Simulation summary

Q: What does LDA give for the (010) surface of CdHgSeTe in Pmc21 (7.7 Å film)?
A: The electron affinity is 4.4 eV.

Q: What does PBEsol+DMFT give for a neutral interstitial B atom in cubic Mn3AuN in Pm-3m (35-atom cell) (remark: not the ground state)?
A: The largest lasting moment of a d shell in the paramagnet is 3.569 μB and the largest instantaneous moment of a d shell is 3.729 μB.

Task: estimate the r2SCAN result for monoclinic Ga7As2Sb5 in Cm.
Answer: lattice constant a 7.359 Å, lattice constant b 4.249 Å and lattice constant c 24.40 Å

Q: What does PBEsol give for monoclinic Co2Ge3 in C2/c?
A: The density of states within about 0.2 eV of the Fermi level is 0.452 states/eV per atom, the shear modulus (Hill average) is 63.97 GPa, the Young's modulus (Hill average) is 165.5 GPa, the Poisson's ratio (Hill average) is 0.294, the longitudinal speed of sound in a polycrystal is 5.317 km/s and the transverse speed of sound in a polycrystal is 2.873 km/s.

Task: estimate the r2SCAN result for Rh-site Pd (site 3 of 3) in tetragonal ordered W0.2Mo0.8Rh in P4/mmm (5% Pd).
Answer: density of states within about 0.4 eV of the Fermi level 0.605 states/eV per atom

Q: What does PET-OMat-S (machine-learned potential) give for a neutral La-on-Cu antisite (9-fold site) in MgLaCu in P-62m (27-atom cell, from the pure elements)?
A: The defect formation energy is 1.4 eV.

Task: estimate the PBEsol result for a (100) slab of tetragonal GdRuSi in P4/nmm (8.3 Å film).
Answer: work function 3.7 eV

Q: What does r2SCAN give for La2Zn4InGa in Pmm2?
A: The density of states within about 0.4 eV of the Fermi level is 0.401 states/eV per atom and the energy of mixing from LaZn2In and LaZn2Ga in the Pmma structure is 11.40 meV/atom.

Q: What does MACE-MPA-0 (machine-learned potential) give for Ta4NbW in P4/mmm?
A: The shear modulus (Hill average) is 49.50 GPa, the Young's modulus (Hill average) is 138.0 GPa, the elastic constant C11 is 323.2 GPa, the elastic constant C12 is 179.1 GPa, the elastic constant C13 is 165.8 GPa and the elastic constant C33 is 285.1 GPa.

Task: estimate the r2SCAN result for In3Al5N7P in P3m1.
Answer: density of states within about 0.4 eV of the Fermi level 0.128 states/eV per atom

Q: What does optB88-vdW give for hexagonal ScInAl in P-6m2?
A: The density of states within about 0.4 eV of the Fermi level is 0.460 states/eV per atom.

Task: estimate the r2SCAN result for the (110) surface of YScIrNi in F-43m (9.2 Å film).
Answer: mean distance to the nearest neighbour 2.674 Å, distance between the film's outermost nuclei 7.497 Å and shortest distance between two atoms 2.614 Å

Q: What does rev-vdW-DF2 give for V4CuAgGa2 in Pm?
A: The calculated band gap is 0.0 eV.

Task: estimate the SevenNet-l3i5 (machine-learned potential) result for tetragonal Zr2Rh2Ag in P4/mbm (remark: without LO-TO splitting).
Answer: top optical phonon 227 cm⁻¹

Q: What does LDA give for monoclinic ZrTiSe3Te in Pm?
A: The density of states within about 0.4 eV of the Fermi level is 0.375 states/eV per atom.

Task: estimate the PBEsol result for tetragonal HfZr5Au2N2 in I4/mmm.
Answer: energy of formation -1.1 eV per atom